First-principles data

| compound | symmetry | system | functional | calculated E_gap [eV] |
|---|---|---|---|---|
| trigonal Al₄TeSe₂S | P3m1 | - | r2SCAN+D3(BJ) | 1.02 |
| monoclinic KY₂AgO₄ | C2/m | -2.4% biaxial strain in the (010) plane | HSE06@PBE | 3.75 |